Simulation summary

Compound & Symmetry & Case & Theory & Remark & Result \\
\hline
monoclinic HfO2(001) hydroxylated to 7.6 bridged OH groups/nm² & - & O atom (in MoO2; bonded to Mo) of the adsorbed product of the step O-H* + O-MoO2Cl* → (O)2MoO2* + HCl (earlier: MoO2Cl2 binds at O-H and loses Cl as HCl), at a coverage of 0.95/nm² & HSE06 ΔSCF on r2SCAN+rVV10 geometries & not checked against measurements; the product may have lower forms & core-level O 1s binding-energy shift (relative to O bonded to Mo in gaseous MoO2Cl2) -2.53 eV \\
o-Hf0.5Zr0.5O2(100) on a-SiO2 & - & O atom (bonded to 2 Hf at 2.00 to 2.26 Å and 2 Zr at 2.22 to 2.28 Å; 3.2 Å from the defect's centre; 2.4 Å into the orthorhombic Hf0.5Zr0.5O2 from the interface) at an O vacancy with added F (charge +1; 0.4 Å into the orthorhombic Hf0.5Zr0.5O2 from the interface) in a stack & PBEsol ΔSCF on HSE06 geometries & atoms' shifts narrowly missed their lab check; one small model of the interface; the alloy is an ordered stand-in & core-level O 1s binding-energy shift (relative to the mean line inside the orthorhombic Hf0.5Zr0.5O2 without the defect) 0.63 eV; initial-state part of the O 1s shift (relative to the mean line inside the orthorhombic Hf0.5Zr0.5O2 without the defect) 0.52 eV; final-state (screening) part of the O 1s shift (relative to the mean line inside the orthorhombic Hf0.5Zr0.5O2 without the defect) 0.11 eV \\
Al2O3 on In3GaZn2O8 (both amorphous) & - & O atom (bonded to 1 H at 1.00 Å, 2 In at 2.18 to 2.30 Å and 1 Al at 2.23 Å; bonded to the added H and Al; 6.7 Å into the amorphous In3GaZn2O8 from the interface) at Al on In's site with added H (charge +1; 6.9 Å into the amorphous In3GaZn2O8 from the interface) in a stack & r2SCAN ΔSCF on HSE06 geometries & atoms' shifts narrowly missed their lab check; one small model of the interface & core-level O 1s binding-energy shift (relative to the same atom without the defect) 1.84 eV \\
amorphous In-Ga-Zn oxide (In:Ga:Zn = 10:1:1) & - & O atom (neighbours Ga at 1.98 Å (which has 4 O), In at 2.10 Å (5 O), Zn at 2.11 Å (4 O); 2.47 Å from the defect) at an O vacancy holding one H (charge +1; as H on metal; the missing O was bonded to 1 In, 1 Ga and 1 Zn; nearest metals Ga at 1.8 Å, Zn at 2.0 Å, In at 2.2 Å, In at 3.3 Å and In at 3.7 Å) & r2SCAN ΔSCF & not checked against measurements; a learned potential made the glass; the structure isn't a minimum in HSE06; without the cell's charged background, about 0.2 eV higher per unit of positive charge & core-level O 1s binding-energy shift (relative to its element's mean in the defect-free film) -0.01 eV \\
non-crystalline In-Ga oxide of metal composition In:Ga = 1:1 & - & O atom (of a hydroxyl; neighbours Ga at 1.92 Å (which has 4 O), In at 2.17 Å (5 O); H at 0.974 Å; 0.97 Å from the defect) at interstitial H (charge -1; as a hydroxyl; nearest metals Ga at 2.4 Å, In at 2.7 Å, In at 2.8 Å, Ga at 3.0 Å and Ga at 3.1 Å) & LAK ΔSCF on r2SCAN geometries & a learned potential made the glass; it may ionize in a larger cell; metals trap two of the electrons, and in HSE06 such forms are almost never as stable as charge +1; without the cell's charged background, about 0.2 eV higher per unit of positive charge & core-level O 1s binding-energy shift (relative to its element's mean in the defect-free film) 1.77 eV \\
non-crystalline In-Zn oxide of metal composition In:Zn = 5:1 & - & O atom (neighbours Zn at 2.09 Å (which has 4 O), In at 2.11 Å (5 O), Zn at 2.15 Å (5 O), In at 2.17 Å (6 O)), defect-free quenched configuration #3 & r2SCAN ΔSCF & not checked against measurements; a learned potential made the glass & core-level O 1s binding-energy shift (relative to its element's mean in the defect-free film) -0.20 eV \\
(001) silicon with ZrO2 over an interlayer of SiO2 & - & O atom (bonded to 2 Si at 1.60 to 1.68 Å with an angle of 146°; 2.5 Å from the defect's centre; at the Si/SiO2 interface at the channel's upper face) at interstitial H (charge +1; 0.9 Å into the Si from the Si/SiO2 interface at the channel's upper face) in a stack & HSE06 ΔSCF & atoms' shifts narrowly missed their lab check; one small model of the interface & core-level O 1s binding-energy shift (relative to the same atom without the defect) 0.97 eV \\
amorphous In-Ga-Zn-O (In:Ga:Zn = 1:3:2) & - & O atom (neighbours Ga at 1.87 Å (which has 4 O), Zn at 2.13 Å (5 O), Ga at 2.19 Å (5 O), In at 2.26 Å (6 O); 2.6 Å from the defect) at an O vacancy (charge +2; the missing O was bonded to 1 In and 2 Ga; nearest metals In at 2.2 Å, Ga at 2.4 Å, Ga at 2.8 Å, Ga at 2.9 Å and Zn at 3.0 Å) & LAK ΔSCF on r2SCAN geometries & not checked against measurements; a learned potential made the glass; without the cell's charged background, about 0.2 eV higher per unit of positive charge & core-level O 1s binding-energy shift (relative to its element's mean in the defect-free film) 0.18 eV \\
SiO2/GaN (polar faces) & - & O atom (bonded to 2 Si at 1.57 to 1.68 Å with an angle of 132°; 2.9 Å from the defect's centre; 3.2 Å into the amorphous SiO2 from the interface at the Ga face (0001) of GaN) at an O vacancy (charge +2; 0.7 Å into the amorphous SiO2 from the interface at the Ga face (0001) of GaN) in a stack & PBEsol ΔSCF on HSE06 geometries & atoms' shifts narrowly missed their lab check; one small model of the interface & core-level O 1s binding-energy shift (relative to the mean line inside the amorphous SiO2 without the defect) 1.88 eV; initial-state part of the O 1s shift (relative to the mean line inside the amorphous SiO2 without the defect) 2.23 eV; final-state (screening) part of the O 1s shift (relative to the mean line inside the amorphous SiO2 without the defect) -0.35 eV \\
zinc oxide & - & Na_Zn-Li_i associate, charge 0, atom: O with 1 Li at 1.87 Å, 3 Zn at 1.97 to 1.99 Å and 1 Na at 2.25 Å, 1.9 Å from the defect & PBEsol ΔSCF on r2SCAN geometries & such values missed their lab check & core-level O 1s binding-energy shift (relative to the perfect crystal) -0.28 eV \\
amorphous In-Ga-Zn-O (In:Ga:Zn = 1:3:6) & - & O atom (of those within 4 Å) whose 1s level changes most at an O vacancy holding one H (charge +1) & HSE06 ΔSCF on r2SCAN geometries & not checked against measurements; a learned potential made the glass; without the cell's charged background, about 0.2 eV higher per unit of positive charge; some sites include a lasting rearrangement of the glass & core-level O 1s binding-energy shift (relative to its element's mean in the defect-free film, mean over 24 sites) 0.24 eV; core-level O 1s binding-energy shift (relative to its element's mean in the defect-free film, lowest of 24 sites) -0.58 eV; core-level O 1s binding-energy shift (relative to its element's mean in the defect-free film, highest of 24 sites) 0.99 eV; core-level O 1s binding-energy shift (relative to its element's mean in the defect-free film, mean over the 4 sites where it's bonded to 2 Ga and 1 Zn) 0.44 eV; core-level O 1s binding-energy shift (relative to its element's mean in the defect-free film, mean over the 5 sites where it's bonded to 1 Ga and 2 Zn) 0.01 eV; core-level O 1s binding-energy shift (relative to its element's mean in the defect-free film, mean over the 8 sites where it's bonded to 1 Ga and 3 Zn) 0.35 eV \\
Ta(110) (clean surface) & - & O atom (bonded to C, and to 3 Ta of the surface) of intact adsorbed HCOOH, at a coverage of 0.81/nm² & RPBE ΔSCF on r2SCAN+rVV10 geometries & not checked against measurements & core-level O 1s binding-energy shift (relative to O bonded to C in gaseous HCOOH, after adding the adsorbate-free surface's work function) -1.95 eV \\
non-crystalline In-Zn oxide of metal composition In:Zn = 1:1 & - & O atom (neighbours Zn at 1.95 Å (which has 4 O), Zn at 1.96 Å (4 O), In at 2.10 Å (3 O), In at 2.51 Å (5 O); 2.86 Å from the defect) at an O vacancy (charge 0; the missing O was bonded to 1 In and 2 Zn; nearest metals In at 1.2 Å, Zn at 1.8 Å, Zn at 1.8 Å, In at 3.4 Å and Zn at 3.5 Å) & r2SCAN ΔSCF & not checked against measurements; a learned potential made the glass & core-level O 1s binding-energy shift (relative to its element's mean in the defect-free film) 0.03 eV \\
clean h-La2O3(0001) surface & - & surface O atom (bonded to O and 4 La; 2.1 Å below the adsorbate-free surface's top heavy atom) beside reacted SF6 (split into F4S (on La) and 2 × F (on La)), at a coverage of 0.83/nm² & HSE06 ΔSCF on r2SCAN+rVV10 geometries & its lab check passed, but had no case like this; the substrate's O line converged slowly; other products may be lower; a little less sure, as it converged slowly & core-level O 1s binding-energy shift (relative to the substrate's own line) 3.16 eV \\
amorphous In-Ga-Zn-O (In:Ga:Zn = 2:3:1) & - & O atom (of a hydroxyl; neighbours Ga at 1.93 Å (which has 5 O), In at 2.14 Å (6 O); H at 0.977 Å; 0.98 Å from the defect) at interstitial H (charge -1; as a hydroxyl; nearest metals In at 2.6 Å, Ga at 2.6 Å, In at 2.7 Å, Ga at 2.8 Å and In at 2.8 Å) & HSE06 ΔSCF on r2SCAN geometries & a learned potential made the glass; metals trap two of the electrons, and in HSE06 such forms are almost never as stable as charge +1; includes a lasting rearrangement of the glass; without the cell's charged background, about 0.2 eV higher per unit of positive charge & core-level O 1s binding-energy shift (relative to its element's mean in the defect-free film) 0.39 eV \\
non-crystalline In-Zn oxide of metal composition In:Zn = 1:2 & - & O atom (neighbours Zn at 1.98 Å (which has 4 O), Zn at 1.99 Å (4 O), Zn at 2.02 Å (4 O), In at 2.15 Å (5 O)), defect-free quenched configuration #4 & HSE06 ΔSCF on r2SCAN geometries & not checked against measurements; a learned potential made the glass & core-level O 1s binding-energy shift (relative to its element's mean in the defect-free film) 0.47 eV \\
(001) silicon with HfO2 over an interlayer of SiO2 & - & O atom (bonded to 4 Hf at 2.10 to 2.50 Å; 5.2 Å from the defect's centre; 3.1 Å into the amorphous HfO2 from the SiO2/HfO2 interface nearest the channel's upper face) at an O vacancy (charge 0; 4.5 Å into the amorphous HfO2 from the SiO2/HfO2 interface nearest the channel's upper face) in a stack & HSE06 ΔSCF & atoms' shifts narrowly missed their lab check; one small model of the interface; includes this model's interface dipole & core-level O 1s binding-energy shift (relative to the mean line inside the amorphous SiO2 on the channel's upper face without the defect) -1.68 eV \\
amorphous Al2O3 on amorphous InGaZn4O7 & - & O atom (bonded to 3 Al at 1.92 to 2.09 Å and 1 In at 2.04 Å; bonded to the added In; 1.9 Å into the amorphous Al2O3 from the interface) at In on Al's site (charge 0; 2.1 Å into the amorphous Al2O3 from the interface) in a stack & HSE06 ΔSCF & atoms' shifts narrowly missed their lab check; one small model of the interface & core-level O 1s binding-energy shift (relative to the mean line inside the amorphous Al2O3 without the defect) -0.56 eV \\
amorphous In-Ga oxide (In:Ga = 2:1) & - & O atom (neighbours Ga at 1.88 Å (which has 5 O), Ga at 1.91 Å (5 O), In at 2.20 Å (6 O), In at 2.46 Å (6 O)), defect-free, quenched sample 7 & r2SCAN ΔSCF & not checked against measurements; a learned potential made the glass & core-level O 1s binding-energy shift (relative to its element's mean in the defect-free film) -0.17 eV \\
metal–insulator–metal stack of o-Hf0.5Zr0.5O2 with W(001) as both electrodes & - & O atom (bonded to 1 Hf at 2.06 Å, 2 Zr at 2.20 to 2.21 Å and 1 La at 2.59 Å; bonded to the added La; 3.7 Å into the orthorhombic Hf0.5Zr0.5O2 from the electrode's outer plane that the polarization points towards) at La on Hf's site (2.4 Å into the orthorhombic Hf0.5Zr0.5O2 from the electrode's outer plane that the polarization points towards) in a stack & r2SCAN ΔSCF & atoms' shifts narrowly missed their lab check; one small model of the interface & core-level O 1s binding-energy shift (relative to the same atom without the defect) -0.21 eV \\
amorphous In-Zn oxide (In:Zn = 2:1) & - & O atom (neighbours Zn at 1.91 Å (which has 5 O), Zn at 1.92 Å (4 O), In at 2.24 Å (4 O); 3.1 Å from the defect) at an O vacancy (charge 0; the missing O was bonded to 3 In; nearest metals In at 1.3 Å, In at 1.7 Å, In at 3.4 Å, Zn at 3.5 Å and In at 3.5 Å) & HSE06 ΔSCF on r2SCAN geometries & not checked against measurements; a learned potential made the glass; the structure isn't a minimum in HSE06; it may ionize in a larger cell; includes a lasting rearrangement of the glass & core-level O 1s binding-energy shift (relative to its element's mean in the defect-free film) -1.03 eV \\
Al2O3 on InGa3Zn2O8 (both amorphous) & - & O atom (bonded to 3 Al at 1.77 to 2.01 Å; 4.1 Å from the defect's centre; 4.1 Å into the amorphous Al2O3 from the other interface) at an O vacancy (charge +2; 5.2 Å into the amorphous Al2O3 from the interface) in a stack & r2SCAN ΔSCF on HSE06 geometries & atoms' shifts narrowly missed their lab check; one small model of the interface & core-level O 1s binding-energy shift (relative to the same atom without the defect) 1.94 eV \\
Si(001) with an overlayer of HfO2 & - & added O atom (bonded to 1 H at 0.98 Å and 1 Si at 1.64 Å with an angle of 115°; 0.6 Å into the amorphous HfO2 from the interface) at a Si dangling bond (backed by two Si and one O) with added OH (charge 0; 0.4 Å into the amorphous HfO2 from the interface) in a stack & HSE06 ΔSCF & atoms' shifts narrowly missed their lab check; one small model of the interface & core-level O 1s binding-energy shift (relative to the mean line inside the amorphous HfO2 without the defect) 1.17 eV \\
cubic Sc2O3 & Ia-3 & Mg on Sc's site next to Zr on Sc's site, charge 0, on the Sc site with 6 O at 2.12 Å and the Sc site with 6 O at 2.08 to 2.16 Å, atom: O with 1 Zr at 2.05 Å, 2 Sc at 2.10 to 2.17 Å and 1 Mg at 2.17 Å, 2.1 Å from the defect & r2SCAN ΔSCF & such values missed their lab check & core-level O 1s binding-energy shift (relative to the perfect crystal) 0.17 eV; initial-state part of the O 1s shift (relative to the perfect crystal) 0.12 eV; final-state (screening) part of the O 1s shift (relative to the perfect crystal) 0.05 eV \\